When Zr<sub>3</sub>N (#167) is calculated with MACE-MPA-0 (machine-learned potential), the elastic constant C<sub>44</sub> is 60.04 GPa, the Poisson's ratio from the Hill-averaged bulk and shear moduli is 0.319, the longitudinal sound velocity v<sub>l</sub> (polycrystalline) is 5.646 km/s, the shear sound speed (polycrystalline) is 2.913 km/s and the Debye temperature derived from elastic moduli is 369.1 K. When TiRu<sub>2</sub>Ni (#123) is calculated with MACE-MPA-0 (machine-learned potential), the elastic constant C<sub>44</sub> is 126.3 GPa, the Poisson's ratio from the Hill-averaged bulk and shear moduli is 0.332, the longitudinal sound velocity v<sub>l</sub> (polycrystalline) is 5.594 km/s, the shear sound speed (polycrystalline) is 2.803 km/s and the Debye temperature derived from elastic moduli is 394.1 K. We ran PET-MAD-S 1.6 (machine-learned potential) on Sn<sub>2</sub>Cd<sub>4</sub>SeTe<sub>5</sub> (#156) and found that its elastic constant C<sub>44</sub> is 23.21 GPa, its Poisson's ratio from the Hill-averaged bulk and shear moduli is 0.307, its longitudinal sound velocity v<sub>l</sub> (polycrystalline) is 3.344 km/s, its shear sound speed (polycrystalline) is 1.764 km/s and its Debye temperature derived from elastic moduli is 191.8 K. When Ag<sub>2</sub>CdGeTe<sub>4</sub> (#121) is calculated with GGA-PBEsol, the elastic constant C<sub>44</sub> is 20.15 GPa, the largest normal-mode wavenumber at the simulation cell's Brillouin-zone center is 216.7 cm-1, the Poisson's ratio from the Hill-averaged bulk and shear moduli is 0.363, the longitudinal sound velocity v<sub>l</sub> (polycrystalline) is 3.292 km/s, the shear sound speed (polycrystalline) is 1.526 km/s and the Debye temperature derived from elastic moduli is 162.5 K.